Computed values

According to rMS-RPBEl, AuCoF₆ [No. 2] has a net spin moment of 0.5 μB/atom. At the PBEsol level, a (110)-oriented TiVRhGa surface [No. 216] (thickness t = 10.8 Å) shows an E_surf of 2.2 J/m². According to HSE03, the (010) surface of Rb4IrO4 [C2/m] (9.7 Å film) has a theoretical band gap of 1.2 eV. According to PET-OMat-S (machine-learned potential), a (110)-oriented TiTaNbRh surface [No. 99] (thickness t = 6.7 Å) has an E_surf of 2.1 J/m². At the optB88-vdW level, the point defect Cl_O (next to 3 Ir) in TiIr₃O₈ [No. 148] (1 out of 16) shows an electronic density of states near the Fermi level (within about 0.4 eV) of 0.492 states/eV per atom. At the HSE06 level, the point defect Mn_Pt (site 1 of 4) in NbPt₃ [No. 11] (x_Mn = 4.17%) shows an electronic density of states near the Fermi level (within about 0.4 eV) of 0.344 states/eV per atom, a spin polarisation near the Fermi level of -9.18 %, a M_tot per cell of 3.475 Bohr magnetons and a maximum spin magnetic moment on a single atom of 4.305 Bohr magnetons. According to HSE06, the neutral point defect Ru_Rh in TaRu₂Rh [No. 123] (32-atom host supercell) has an electronic density of states near the Fermi level (within about 0.4 eV) of 0.755 states/eV per atom. According to r²SCAN, the point defect Au_Ag in AgCu₂PS₄ [No. 31] (1 out of 4) has a theoretical largest Eg near the Fermi energy of 1.348 eV and a theoretical energy gap between occupied and unoccupied states of 1.348 eV.